Calculated properties

crystal, space group, method, remark, calculated band gap [eV], observed
Ga4V2O11, P21/c, hybrid DFT (HSE06), -, 4.17, -
Zn4TeSe3, P-43m, hybrid DFT (HSE06), -, 2.13, -
rhombohedral Nb3TaMgLi2O8, "R-3m, rhombohedral", hybrid DFT (HSE06), -, 2.26, -
GaAsO4, P21/c, DFT (r2SCAN), -, 1.91, -
tetragonal NbKN2, "I-42d, tetragonal", SCAN, -, 2.54, -
orthorhombic Nb2MgO4, "Pbcn, orthorhombic", G0W0 with spin-orbit coupling, -, 2.27, -
BeZnC, F-43m, G0W0 with spin-orbit coupling, -, 1.80, -
RbTl2LaSeS2, P21/m, hybrid DFT (HSE06), -, 1.86, -
monoclinic Mo2O5F2, "Cm, monoclinic", hybrid DFT (HSE06), -, 1.65, -
monoclinic Si2O7B2, "C2, monoclinic", GW (G0W0@r2SCAN), -, 9.58, -
monoclinic WTiPbO6, "P21/c, monoclinic", hybrid DFT (HSE06), -, 3.53, -
MgBe2V2O8, P-3, DFT (r2SCAN), -, 3.75, -
calciborite (CaB2O4), Pccn, GW (G0W0@r2SCAN), -, 9.19, -
Bi13Sb2, P-3m1, r2SCAN+rVV10, -, 0.00, -
monoclinic WLi2O4, "P2/c, monoclinic", DFT (r2SCAN), -, 3.80, "WLi2O4 (R-3): optical gap = 4.1 eV (direct allowed Tauc fit, UV-Vis Kubelka-Munk Tauc plot)"
cubic Hf3ScC4, "Pm-3m, cubic", DFT (r2SCAN), -, 0.00, -
monoclinic MgP4, "P21/c, monoclinic", DFT (r2SCAN), -, 0.77, -
monoclinic BeLi6O4, "C2/c, monoclinic", DFT (r2SCAN), -, 6.28, -
monoclinic HgMg5S6, "C2/c, monoclinic", hybrid DFT (HSE06), -, 2.16, -
GeSi2O6, C2, hybrid DFT (HSE06), -, 6.81, -
monoclinic TiHf3Pb4O12, "Pc, monoclinic", hybrid DFT (HSE06), -, 3.89, -
pyrite-type PtN2, -, DFT (r2SCAN), -, 1.66, -
rhombohedral ThLaSbS, "R3m, rhombohedral", rev-vdW-DF2, -, 0.00, -
orthorhombic Ni6Sm3Sb5, "Pmmn, orthorhombic", r2SCAN+rVV10, 4f levels left out, 0.00, -